Computed values

[HSE12s] Ta3Mo [P4/nmm]: density of states within about 0.2 eV of the Fermi energy = 0.980 states/eV per atom